{"formula": "monoclinic InBiS2", "sg": "P21/m", "xc": "r2SCANh", "theoretical band gap [eV]": 0.42}
{"formula": "monoclinic Mo2VTaB4", "sg": "Cm", "xc": "r2SCAN", "volume [Å³/atom]": 10.2}
{"formula": "orthorhombic Nb5Sr5O17", "sg": "Immm", "xc": "r2SCAN", "theoretical band gap [eV]": 0.00}
{"formula": "Hf7WO16", "sg": "Fm-3m", "xc": "r2SCAN0", "theoretical band gap [eV]": 4.34}
{"formula": "orthorhombic Au2Pd3Ba(041) surface", "sg": "Cmmm", "xc": "r2SCAN", "work function [eV]": 3.68}
{"formula": "Tb2Ir2Sn", "sg": "C2/c", "case": "(010) surface", "xc": "r2SCAN", "surface energy [J/m2]": 1.24}
{"formula": "rhombohedral V15TaSi8O56", "sg": "R3", "xc": "HSE06", "theoretical band gap [eV]": 3.93}
{"formula": "Ho3Co4Ga4", "sg": "Immm", "case": "(121) surface", "xc": "r2SCAN", "work function [eV]": 3.91}